{"formula": "amorphous InGaZnO₄", "case": "O atom (bonded to 1 In and 3 Ga; to 1 In and 2 Ga without the defect; 3.92 Å from the defect) at an O vacancy holding two H (charge +2; as one H on metal and a hydroxyl; the missing O was bonded to 2 Ga and 1 Zn; nearest metals Ga at 2.0 Å, Zn at 2.1 Å, Ga at 2.5 Å, Ga at 3.1 Å and In at 3.4 Å)", "xc": "r²SCAN", "remark": "not checked against measurements; a learned potential made the glass; without the cell's charged background, about 0.2 eV higher per unit of positive charge; with the core hole its sign may differ", "O 1s XPS binding energy shift (initial-state approximation) referenced to the mean of all O sites in the defect-free film [eV]": 0.43, "ΔEB(O 1s, initial state) with respect to the same site in the defect-free cell [eV]": 0.54}
{"formula": "amorphous oxide of In and Ga in the atomic ratio 1:1", "case": "O atom (bonded to 2 In and 1 Ga; to 3 In and 1 Ga without the defect; 1.67 Å from the defect) at an O vacancy (charge +2; the missing O was bonded to 3 In; nearest metals In at 1.9 Å, In at 2.3 Å, In at 2.4 Å, In at 3.1 Å and Ga at 3.2 Å)", "xc": "r²SCAN", "remark": "not checked against measurements; a learned potential made the glass; without the cell's charged background, about 0.2 eV higher per unit of positive charge; with the core hole its sign may differ", "O 1s XPS binding energy shift (initial-state approximation) referenced to the mean of all O sites in the defect-free film [eV]": 0.07, "ΔEB(O 1s, initial state) with respect to the same site in the defect-free cell [eV]": 0.03}